With PBEsol, we obtain for TaNbN2 (space group P-3m1) (P-3m1 order with 12% unlike pairs) a formation energy from the elements of -1.3 eV per atom.
With PBE, we obtain for SnGe2SiO8 (space group No. 35) ((001) in-plane biaxial strain of +1%) a directionally averaged hole effective mass (harmonic mean) of 1.444 m₀, a strain energy of 1.682 meV/atom and an average in-plane normal stress (+ tensile, − compressive) of 3.059 GPa.
With PBEsol, we obtain for YScN2 (space group No. 8) a volume of 13 Å³ per atom.
With GFN1-xTB (tight binding), we obtain for zinc-blende SiGe a B0 of 76 GPa.